DFT results

Ti2AlGaO6 (#146) by vdW-DF2 => density of states within about 0.4 eV of the Fermi level 0.527 states/eV per atom, spin polarisation near the Fermi level 97.05 %, largest spin moment on one atom 0.881 μB
ordered W0.5Mo0.5N (#194), point defect C_{N}, 1 out of 16 by r2SCAN meta-GGA => density of states within about 0.4 eV of the Fermi level 0.363 states/eV per atom
Ti2GeNiSi2 (C2) by BLYP => density of states within about 0.4 eV of the Fermi level 0.808 states/eV per atom
Au (#229), point defect Ag_{Au}, 1 out of 32 by DFT (PBE) (remark: doubtful) => density of states within about 0.4 eV of the Fermi level 0.282 states/eV per atom
CoNiSi4 (#166), point defect Ga_{Si} (10-fold site), 1 out of 16 by DFT (PBE) => density of states within about 0.4 eV of the Fermi level 0.219 states/eV per atom
TiTaSi4 (#5), point defect Sc_{Ti}, 1 out of 5 by DFT-LDA => density of states within about 0.4 eV of the Fermi level 0.388 states/eV per atom
CoNi3Si8 (#65) by r2SCAN meta-GGA => density of states within about 0.4 eV of the Fermi level 0.157 states/eV per atom
LiTa2S4, neutral Ta vacancy in a sheet, 28-atom cell by RPBE => density of states within about 0.4 eV of the Fermi level 0.334 states/eV per atom
TiVO4 (#113) by DFT (PBEsol) => density of states within about 0.4 eV of the Fermi level 0.395 states/eV per atom, spin polarisation near the Fermi level 81.12 %, largest spin moment on one atom 0.925 μB
TiRuO4 (P-421m), neutral Ti-on-Ru antisite, 24-atom cell by DFT (PBE) => density of states within about 0.4 eV of the Fermi level 0.434 states/eV per atom
HfTi2N3 (#139), point defect B_{N} (next to 4 Hf and 2 Ti), 1 out of 15 by r2SCAN meta-GGA => density of states within about 0.4 eV of the Fermi level 0.376 states/eV per atom
Ti3Co4Al5 (#6), point defect Hf_{Ti} (site 3 of 3), 1 out of 6 by DFT (PBEsol) => density of states within about 0.4 eV of the Fermi level 0.758 states/eV per atom
MoReS2Te2 (#44) by r2SCAN meta-GGA => density of states within about 0.4 eV of the Fermi level 0.410 states/eV per atom
MgCuPI (#25), point defect Te_{P}, 25% Te-doped by DFT-LDA (remark: doubtful) => density of states within about 0.4 eV of the Fermi level 0.286 states/eV per atom
HfZr3Nb2N6 (P-6m2) by AM05 => density of states within about 0.4 eV of the Fermi level 0.355 states/eV per atom
Ba3Ac (#194) by r2SCAN+D3(BJ) => density of states within about 0.4 eV of the Fermi level 1.679 states/eV per atom